Computed values

* Pd₂AuAgSn₄ (P3̄m1, trigonal): MACE-MPA-0 (machine-learned potential) mean atomic volume 22 Å3/atom
* C₄H₆S (C2/c, monoclinic): r²SCAN+D3(BJ) (remark: doubtful: two programs disagree under rVV10) unit cell dimension a 19.75 angstrom
* Fe6InSb (P4/mmm), +1.2% biaxial strain in the (001) plane: hybrid DFT (HSE06) magnetization M 2.2 μB/atom
* Pb₃Te₂Br₂ (C2/m, monoclinic), ε_biax = +1.5% in the (001) plane: DFT-PBEsol median ħω of optical transitions 2.834 eV, energy difference ΔE with respect to the unstrained lattice 2.370 meV atom⁻¹, mean in-plane normal stress in the tension-positive convention 0.741 GPa
* wolframite-type GaTaO₄: DFT-PBEsol (remark: doubtful) hole effective mass (harmonic mean over directions) 2.071 mₑ
* HfGe₂Si₃N₈ (Cc, monoclinic): PET-MAD-S 1.6 (machine-learned potential) incompressibility 188 GPa
* SnInBiTe₄, atomically thin sheet, uniaxially strained by +3% along a shortest lattice vector, transverse dimensions unchanged: DFT-PBEsol energy difference ΔE with respect to the unstrained lattice 3.083 meV atom⁻¹, in-plane uniaxial stress (+ tensile, − compressive) 1.572 N/m
* Pd₃Pt₃Ge₈ (P2/m, monoclinic): MS-PBEl DOS within ~0.4 eV of E_F 0.346 states/eV per atom
* AgCuCoSn (Pmmm, orthorhombic), [010], [100] shear strain component = +3%: PET-OMAD-S (machine-learned potential) energy difference ΔE with respect to the unstrained lattice 3.403 meV atom⁻¹, shear stress 2.531 GPa
* Sr₂In₆Cd (P3̄m1, trigonal): PBEsol+SOC calculated E_gap 0.0 eV
* Ta2Al (I4/mmm): hybrid DFT (HSE06) calculated E_gap 0.0 eV [lab value: Ta2Al (P42/mnm): band gap = 0 eV (metallic, no gap)]
* Hf₃Ga₂ (P4/mbm, tetragonal), ε_biax = +2% in the (001) plane: DFT (r2SCAN) calculated E_gap 0.0 eV
* langasite-type Sr₃Al₃Si₂NbO₁₄: CHGNet 0.3.0+D3(BJ) (machine-learned potential) mean atomic volume 13 Å3/atom
* Be₃PbS₄ (P4̄3m, cubic): MS-PBEl formation energy per atom -0.6 eV/atom
* orthorhombic SnSe (Pnma, orthorhombic), [100], [010] shear strain component = +2.4%: GAM hole effective mass (harmonic mean over directions) 0.313 mₑ, median ħω of optical transitions 2.808 eV [lab value: unstrained SnSe (orthorhombic, Pnma): hole mass = 0.15 m_e (density-of-states)]
* RhCo₇ (Fm3̄m, cubic): DFT-PBEsol unit cell dimension a 7.051 angstrom, mass per unit volume 9.767 g/cm^3, average nearest-neighbour interatomic distance 2.493 angstrom
* MgGa6Al (P4/mmm), at 5 GPa: hybrid DFT (HSE06) mean atomic volume 17 Å3/atom
* CaScAl₆ (P4/mmm, tetragonal), ε_biax = +1.5% in the (001) plane: OFR2 DOS within ~0.2 eV of E_F 0.353 states/eV per atom
* Ru₇Pt (P4/mmm, tetragonal): DFT (r2SCAN) mean atomic volume 14 Å3/atom
* Mn₃Si (Fm3̄m, cubic), (001) in-plane biaxial strain of +1%, no out-of-plane cell relaxation: MVS magnetization M 1.8 μB/atom
* C₁₀H₁₀Br₂N₂Pd (C2/m, monoclinic): r²SCAN+rVV10 unit cell dimension a 7.368 angstrom, b-axis lattice constant 14.62 angstrom, lattice parameter c 5.443 angstrom, mass per unit volume 2.408 g/cm^3, average nearest-neighbour interatomic distance 1.252 angstrom, angle β between the conventional lattice vectors a and c 92.97 degrees
* C₁₂H₁₀Cl₂ZnN₂O₄ (P1̄, triclinic), -3% axial strain in the [100] direction: rVV10 calculated E_gap 2.0 eV
* TlSiP (R3m, rhombohedral): HSEsol calculated E_gap 0.5 eV
* NbO₂ (Pbca, orthorhombic): DFT (r2SCAN) DOS within ~0.4 eV of E_F 0.538 states/eV per atom, ΔE relative to I41/a 81.66 meV atom⁻¹
* CdZn₄Se₃Te₂ (Cm, monoclinic), ε_biax = -0.8% in the (001) plane: DFT-PBEsol energy difference ΔE with respect to the unstrained lattice 0.815 meV atom⁻¹, mean in-plane normal stress in the tension-positive convention -0.644 GPa
* Li₂C₂N₂TeSe (P3m1, trigonal): DFT (r2SCAN) electron effective mass m* 1.35 mₑ
* SrPbF₆ (R3̄, rhombohedral): DFT-PBEsol formation energy per atom -2.7 eV/atom
* Sb3Te4 (R-3m), on the lattice of Sb3Se4: r²SCAN+D3(BJ) average nearest-neighbour interatomic distance 2.943 angstrom, average distance from the Te site to the atoms in its nearest-neighbour shell 2.971 angstrom
* Hf₄Fe₃Ir (P4/mmm, tetragonal): DFT-PBEsol DOS within ~0.2 eV of E_F 0.596 states/eV per atom, Hill-averaged shear modulus G_H 62.72 GPa, Hill Young's modulus E_H 169.7 GPa, elastic stiffness coefficient c11 260.6 GPa, elastic stiffness coefficient c12 154.5 GPa, elastic stiffness coefficient c13 156.5 GPa
* C₄H₈N₂O₂S (P1̄, triclinic): GW (G₀W₀@r²SCAN) calculated min. direct gap 5.126 eV
* YRu (R3̄m, rhombohedral): PBEsol+DMFT maximum dynamically screened moment of a d shell in the paramagnetic state 0.154 Bohr magnetons, instantaneous d-shell moment (maximum over sites) 1.484 Bohr magnetons, quasiparticle mass renormalisation 1.193
* H3GaNF3 (Aem2), +2.25% biaxial strain in the (010) plane, other dimensions held: DFT (r2SCAN) electron effective mass m* 0.54 mₑ